Calculated properties

Crystal  Space group  Case  Method  Remark  Result
a-InGaO (In:Ga = 3:1)  -  Ga atom (bonded to 4 O; 3.20 Å from the defect) at an O vacancy holding one H (charge -1; as H on metal; the missing O was bonded to 3 In and 1 Ga; nearest metals Ga at 1.7 Å, In at 1.9 Å, In at 2.4 Å, In at 2.5 Å and In at 3.6 Å)  r2SCAN  such values missed their lab check; a learned potential made the glass; it may ionize in a larger cell; metals trap two of the electrons, and in HSE06 such forms are almost never as stable as charge +1; the sign means little, as η is near 1  quadrupole coupling C_Q of ⁷¹Ga -19.8 MHz; field-gradient asymmetry η 0.90
bond-breaking step Si2H6* → SiH3SiH2* + H* on oxygen-precovered ruthenium (10-15), 8.9 O nm⁻²  -  supercell area of 1.35 nm²  harmonic transition-state theory on RPBE//rev-vdW-DF2  it may split as it lands; the search may have missed a lower arrangement of the layer; the barrier may be too low, as DFT didn't follow the whole path  log10 of the forward rate constant in s⁻¹ (200 °C) 13.0; log10 of the forward rate constant in s⁻¹ (300 °C) 13.1; log10 of the forward rate constant in s⁻¹ (400 °C) 13.1
a-InGaO (In:Ga = 1:5)  -  Ga atom (bonded to 4 O; to 5 O without the defect; 2.52 Å from the defect) at an O vacancy holding one H (charge +1; as H on metal; the missing O was bonded to 4 Ga; nearest metals Ga at 1.9 Å, Ga at 2.2 Å, Ga at 2.3 Å, Ga at 2.5 Å and Ga at 3.3 Å)  r2SCAN  such values missed their lab check; a learned potential made the glass  quadrupole coupling C_Q of ⁷¹Ga -19.2 MHz; field-gradient asymmetry η 0.69
zinc-blende InP  F-43m  Be on In's site next to P on In's site, charge +1  r2SCAN  such values missed their lab check, which had only other elements; one k-point can split like atoms by about 0.3 eV  initial-state In 3d binding-energy shift from the perfect crystal (mean over 2 atoms 3.5 Å from the defect's centre) 0.38 eV; initial-state P 2p binding-energy shift from the perfect crystal (one atom 4.0 Å from the defect's centre) 0.01 eV; initial-state P 2p binding-energy shift from the perfect crystal (one atom 4.1 Å from the defect's centre) 1.13 eV; initial-state In 3d binding-energy shift from the perfect crystal (mean over 2 atoms 5.4 Å from the defect's centre) 0.07 eV; initial-state In 3d binding-energy shift from the perfect crystal (mean over 2 atoms 5.5 Å from the defect's centre) 0.46 eV; initial-state In 3d binding-energy shift from the perfect crystal (one atom 6.1 Å from the defect's centre) 0.14 eV
Si(100)-(2×1), with one OH and one H on each dimer, and every OH on the same side of the row  -  Si atom (bonded to 2 Cl, and to O of the surface) of intact adsorbed SiCl2, coverage 0.85 per nm²  HSE06 ΔSCF on r2SCAN+rVV10 geometries  its lab check passed, but had no case like this; the surface is metastable, as it has a lower form; at best metastable, as a reacted form is lower  core-level Si 2p3/2 binding energy (from the vacuum level of the adsorbate-free surface, calibrated to one measured line) 106.44 eV; core-level Si 2p3/2 binding-energy shift (relative to the substrate's own line) 2.75 eV
interstitial N at the coincidence interface of tetragonal MoSi2(110) with TiN(001)  -  one solute atom per 1.06 nm², matched at 6:12 surface cells, rotated by 1.7°, TiN strained by 2.7% and -3.8%  r2SCAN  not checked against measurements; an idealized interface, with no sites tried inside the TiN  segregation energy from an interstitial site in bulk MoSi2 (negative if bound) (most stable site) -3.94 eV
interstitial H near the Al2SiO5/GaN(0001) interface  -  2.5 Å into the amorphous Al2SiO5 from interface 1, the Ga face, (0001), of GaN against Al2SiO5, bonded to 1 O at charge +1, bonded to 1 Al + 1 Si at charge -1  HSE06  one site in one model; one charge is only metastable; this method missed its lab check; includes rebonding  mass-weighted displacement ΔQ between the charge states (+1/0) 4.2 amu^½ Å
the gas-phase silylation NiCl2 + SiH2Cl2 → Ni(SiHCl2)Cl + HCl  -  -  CCSD(T)//ωB97X-D3(BJ)  not checked against measurements; its basis overbinds saddles with such heavy atoms, so the barrier is probably too low  activation enthalpy at 298 K (from separated reactants, triplet path) 110.7 kJ/mol
(101) surface of α-cristobalite SiO2 with 4.9 Q³ silanols per nm²  -  reaction O-H* + Al(OiPr)3 → O-Al(OiPr)2* + iPrOH (first ligand exchange), cell area 1.63 nm²  r2SCAN+rVV10  -  H-O distance at the transition state (a bond that the reaction forms) 1.22 Å; Al-O distance at the transition state (a bond that the reaction forms) 1.85 Å; O-H distance at the transition state (a bond that the reaction breaks) 1.19 Å; Al-O distance at the transition state (a bond that the reaction breaks) 1.79 Å; lower bound on the transition state's imaginary frequency 416 cm-1
the aqueous cleavage of the Si-N bond of Si(NH2)3-NH2 (a cluster model of silicon nitride) by HF  -  2 further explicit waters, etchant at 1 mol/L, associative path  PBE0-D3(BJ)/SMD//B3LYP-D4  this method missed its lab check; the change with temperature is unreliable; ωB97M-V's Si-N barriers are far below those from measured etch rates  log10 of the Eyring rate per bond in s⁻¹ (80 °C, 1 mol/L of etchant) 10.2
reconstructed OH-terminated amorphous InGaZnO4 after addition of HCl at 3.4 per nm²  -  recoil ejection of Cl from the surface, T = 0 K, cell area A = 1.16 nm², outward recoil ⊥ surface, outermost Cl bound to 1 surface Zn  RPBE on r2SCAN geometries  not checked against measurements; a learned potential made the glass  frozen-atom removal energy (to take neutral Cl far away with every atom frozen) 4.09 eV
monoclinic ZrO2  -  Cl_O-F_O complex, charge +1, spin 1/2, on the O site with 3 Zr at a mean 2.09 Å and the O site with 3 Zr at a mean 2.09 Å, about C1 symmetry, nucleus: Zr with 7 O at 2.05 to 2.28 Å, 3.18 Å from the atom with the most spin  PBEsol on HSE06 geometries  hardly checked against measurements for such a metal; the orbital term is left out, and may be large; the isotropic part lacks core polarization  axial ⁹¹Zr hyperfine coupling b (A∥ = a + 2b) -4.62 MHz
a C vacancy near the interface of Al2O3 on 4H-SiC(0001)  -  5.9 Å into the 4H-SiC from interface 2, the C face, (000-1), of 4H-SiC against Al2O3, at a site bonded to 4 Si  HSE06  one site in one model; this method missed its lab check  isotropic Si-29 hyperfine coupling of the atom with the most spin (charge state +1) -174.7 MHz
Ce-doped antipolar orthorhombic Pbca Hf0.5Zr0.5O2 with 12.5% of the cation sites occupied by Ce  -  film constrained in plane to the (001) net of the polar phase, biaxially strained by -2%, own lowest-energy orientation, alloy modeled by one Hf14Zr14Ce4O64 SQS  r2SCAN+rVV10  -  effective coordination number of Ce 6.8; mean bond length of Ce 2.266 Å; effective coordination number of Hf 6.8; mean bond length of Hf 2.139 Å; effective coordination number of Zr 6.8; mean bond length of Zr 2.152 Å
clean monoclinic HfO2(-111) surface  -  surface O atom (bonded to W of the adsorbate; 2.7 Å above the adsorbate-free surface's top heavy atom) beside the adsorbed product of the step WF5* → WF4* + F* (earlier: WF6 dissociates at its bond to F), adsorption density 0.76 nm⁻²  r2SCAN+rVV10  the product may have lower forms  bond length O-W (to the adsorbate) 1.68 Å
Mg_4 on single-layer MoSe2  -  non-reacted adsorption configuration  HSE06+D3(BJ)//r2SCAN+rVV10  the same calculation in r2SCAN+rVV10 missed its lab check; a larger cell may hold a lower, longer shape  energy of the heaped or upright form less the flat-lying form 0.24 eV
cubic GaP  -  point defect Ir_Ga, spin-polarized, total moment 0 μB at charge state +2 and 1 μB at charge state +1  HISS  such values missed their lab check  relaxation energy (charge +2, from the geometry of charge +1) 0.21 eV; Huang Rhys factor (charge +2, from the geometry of charge +1) 10; effective phonon energy (charge +2, along the +2/+1 configuration coordinate) 18 meV; relaxation energy (charge +1, from the geometry of charge +2) 0.22 eV; Huang Rhys factor (charge +1, from the geometry of charge +2) 11; effective phonon energy (charge +1, along the +2/+1 configuration coordinate) 20 meV
amorphous In-Ga-Zn oxide (In:Ga:Zn = 5:1:6)  -  O atom (bonded to 2 In and 1 Zn; 2.72 Å from the defect) at an O vacancy holding one H (charge +1; as H on metal; the missing O was bonded to 2 In and 2 Zn; nearest metals Zn at 1.7 Å, In at 2.0 Å, In at 2.6 Å, Zn at 2.8 Å and Zn at 3.0 Å)  r2SCAN  such values missed their lab check; a learned potential made the glass  quadrupole coupling C_Q of ¹⁷O 4.36 MHz; field-gradient asymmetry η 0.38
clean rutile SnO2(110) surface  -  ligand transfer O* + COF2 → O-COF* + F*, which hands F to a top Sn atom (originally bonded to 5 O), 1.29 nm² supercell  RPBE//r2SCAN+rVV10  not checked against measurements; a barrierless path may exist; a higher saddle may lie on the way; sensitive to the slab's thickness; the saddle covers only a later part of the step; the saddle covers only part of the step  reverse barrier 1.73 eV
clean β-Ga2O3(010)  -  ordered monolayer of the carboxylic acid C13H26O2 (R-COOH → RCOO* + H*, R = dodecyl, H* on a surface anion), 1-molecule cell, 1.46 molecules/nm²  r2SCAN+rVV10 on rev-vdW-DF2 geometries  not checked against measurements; the uncoated surface has a lower, rebuilt form  reaction energy per molecule (from the uncoated surface and the gas, negative if favourable) -4.51 eV
rhombohedral LaAlO3  R-3c  S interstitial migration, path: the lowest for long-range travel along one line, charge +2  r2SCAN  rough, as the host's stress is far from linear; a rival form or path lies close; an unconfirmed saddle; it may have changed its form; not checked against measurements  migration barrier at +1% strain under uniaxial stress along [100] in the most favourable orientation 1.790 eV
adsorbate-free Rh(111)  -  C atom (in C2H6Al; bonded to 3 H and Al) of the adsorbed product of the step AlMe3 → AlMe2* + Me*, adsorption density 1.01 nm⁻²  RPBE ΔSCF on r2SCAN+rVV10 geometries  not checked against measurements; the product may have lower forms  core-level C 1s binding-energy shift (relative to C bonded to 3 H and Al in gaseous AlMe3, after adding the adsorbate-free surface's work function) -0.95 eV
TiC  Fm-3m  Be interstitial migration  r2SCAN  -  Bader charge of Be (at the transition state) 1.54 e; magnetic moment of Be (at the transition state) 0 μB; relaxation volume (at the transition state) 10.8 Å³; shortest Be-C distance (at the transition state) 1.59 Å; shortest Be-Ti distance (at the transition state) 1.96 Å
4H-SiC  -  point defect Cl_C, 4H structure, orientationally averaged, h site of the C sublattice, charge-neutral, 1 unpaired spin, 1×10²⁰ defects per cm³  r2SCAN + T-matrix and Boltzmann transport  this method missed its lab check; leaves out scattering by the defect's spin or reorientation  lattice thermal conductivity at 300 K (with only the defect's mass change) 322 W/(m K); lattice thermal conductivity at 300 K (with only the defect's force-constant change) 244 W/(m K)